intermetallic SrGaSn (space group P3m1); r2SCAN; average atomic basin volume of strontium from Bader analysis 21.2 Å³; average atomic basin volume of gallium from Bader analysis 28.0 Å³; average atomic basin volume of tin from Bader analysis 37.3 Å³
face-centered cubic Sm; r2SCAN; average atomic basin volume of samarium from Bader analysis 33.7 Å³
potassium niobium iodide (K₂NbI₈) (space group C2/m); r2SCAN+rVV10; average atomic basin volume of potassium from Bader analysis 23.0 Å³; average atomic basin volume of niobium from Bader analysis 14.4 Å³; average atomic basin volume of iodine from Bader analysis 49.9 Å³
Cs2NaLuAt6 (space group Fm-3m); r2SCAN+rVV10; average atomic basin volume of cesium from Bader analysis 45.1 Å³; average atomic basin volume of sodium from Bader analysis 9.6 Å³; average atomic basin volume of lutetium from Bader analysis 15.8 Å³; average atomic basin volume of astatine from Bader analysis 59.0 Å³
lanthanum indium oxide (LaInO₃) (space group R3̄c); r2SCAN; average atomic basin volume of lanthanum from Bader analysis 18.9 Å³; average atomic basin volume of indium from Bader analysis 11.0 Å³; average atomic basin volume of oxygen from Bader analysis 13.5 Å³
intermetallic Y₄CoSn (space group C2/c); r2SCAN; average atomic basin volume of yttrium from Bader analysis 21.9 Å³; average atomic basin volume of cobalt from Bader analysis 29.5 Å³; average atomic basin volume of tin from Bader analysis 46.5 Å³
intermetallic BaCa₅Au₆ (space group P2/m); r2SCAN; average atomic basin volume of barium from Bader analysis 25.3 Å³; average atomic basin volume of calcium from Bader analysis 14.1 Å³; average atomic basin volume of gold from Bader analysis 33.7 Å³
rubidium barium protactinium sulfide (Rb₂BaPa₂S₇) (space group I4/mmm); r2SCAN+rVV10; average atomic basin volume of rubidium from Bader analysis 30.3 Å³; average atomic basin volume of barium from Bader analysis 28.5 Å³; average atomic basin volume of protactinium from Bader analysis 18.4 Å³; average atomic basin volume of sulfur from Bader analysis 33.7 Å³
InSbSe₄ (space group P2/m); r2SCAN+rVV10; average atomic basin volume of indium from Bader analysis 16.4 Å³; average atomic basin volume of antimony from Bader analysis 18.3 Å³; average atomic basin volume of selenium from Bader analysis 30.3 Å³
intermetallic InSn₄ (space group Cmmm); r2SCAN; average atomic basin volume of indium from Bader analysis 26.5 Å³; average atomic basin volume of tin from Bader analysis 27.6 Å³
intermetallic W₃Mo₃Al₂ (space group R32); r2SCAN; average atomic basin volume of tungsten from Bader analysis 19.2 Å³; average atomic basin volume of molybdenum from Bader analysis 16.6 Å³; average atomic basin volume of aluminum from Bader analysis 7.3 Å³
rubidium gallium telluride (Rb₂Ga₂Te₃) (space group C2/m); r2SCAN+rVV10; average atomic basin volume of rubidium from Bader analysis 30.0 Å³; average atomic basin volume of gallium from Bader analysis 20.3 Å³; average atomic basin volume of tellurium from Bader analysis 50.4 Å³
Ba₃CrO₉Sb₂ (space group P3̄m1); r2SCAN+U; average atomic basin volume of barium from Bader analysis 21.3 Å³; average atomic basin volume of chromium from Bader analysis 8.3 Å³; average atomic basin volume of antimony from Bader analysis 9.8 Å³; average atomic basin volume of oxygen from Bader analysis 12.8 Å³
intermetallic CaAuZnAl₂ (space group I4mm); r2SCAN; average atomic basin volume of calcium from Bader analysis 14.2 Å³; average atomic basin volume of gold from Bader analysis 34.7 Å³; average atomic basin volume of zinc from Bader analysis 24.7 Å³; average atomic basin volume of aluminum from Bader analysis 12.2 Å³
double perovskite Ba₂IrLuO₆; r2SCAN; average atomic basin volume of barium from Bader analysis 22.0 Å³; average atomic basin volume of lutetium from Bader analysis 11.2 Å³; average atomic basin volume of iridium from Bader analysis 11.0 Å³; average atomic basin volume of oxygen from Bader analysis 12.7 Å³
BiMgGaS4 (space group Imma); r2SCAN; average atomic basin volume of bismuth from Bader analysis 20.7 Å³; average atomic basin volume of magnesium from Bader analysis 5.9 Å³; average atomic basin volume of gallium from Bader analysis 13.5 Å³; average atomic basin volume of sulfur from Bader analysis 29.1 Å³
C₈H₁₆Mn₃N₆O₁₆ (space group P1̄); r2SCAN+U+rVV10; average atomic basin volume of manganese from Bader analysis 10.8 Å³; average atomic basin volume of carbon from Bader analysis 5.9 Å³; average atomic basin volume of oxygen from Bader analysis 17.2 Å³; average atomic basin volume of nitrogen from Bader analysis 13.8 Å³; average atomic basin volume of hydrogen from Bader analysis 1.7 Å³
intermetallic NbPd₈Cu₂ (space group C2/m); r2SCAN; average atomic basin volume of niobium from Bader analysis 12.3 Å³; average atomic basin volume of palladium from Bader analysis 15.5 Å³; average atomic basin volume of copper from Bader analysis 11.6 Å³
lanthanum copper rhodium oxide (LaCu₃Rh₄O₁₂) (space group Im3̄); r2SCAN+U; average atomic basin volume of lanthanum from Bader analysis 15.8 Å³; average atomic basin volume of copper from Bader analysis 9.7 Å³; average atomic basin volume of rhodium from Bader analysis 10.8 Å³; average atomic basin volume of oxygen from Bader analysis 10.1 Å³
intermetallic Ru₂RhGa₃ (space group Cmmm); r2SCAN; average atomic basin volume of ruthenium from Bader analysis 16.2 Å³; average atomic basin volume of rhodium from Bader analysis 16.2 Å³; average atomic basin volume of gallium from Bader analysis 10.7 Å³
intermetallic Ni₅Ir (space group Cm); r2SCAN; average atomic basin volume of nickel from Bader analysis 10.5 Å³; average atomic basin volume of iridium from Bader analysis 15.4 Å³
mercury zinc telluride (Hg₂ZnTe₃) (space group Cc); r2SCAN+rVV10; average atomic basin volume of mercury from Bader analysis 29.4 Å³; average atomic basin volume of zinc from Bader analysis 17.2 Å³; average atomic basin volume of tellurium from Bader analysis 39.2 Å³
intermetallic Y₆Ru₅Zn (space group Cmmm); r2SCAN; average atomic basin volume of yttrium from Bader analysis 14.7 Å³; average atomic basin volume of ruthenium from Bader analysis 25.8 Å³; average atomic basin volume of zinc from Bader analysis 21.5 Å³
rubidium calcium manganese iodide (RbCaMnI₅) (space group C2/c); r2SCAN+U+rVV10; average atomic basin volume of rubidium from Bader analysis 31.3 Å³; average atomic basin volume of calcium from Bader analysis 14.7 Å³; average atomic basin volume of manganese from Bader analysis 16.6 Å³; average atomic basin volume of iodine from Bader analysis 55.9 Å³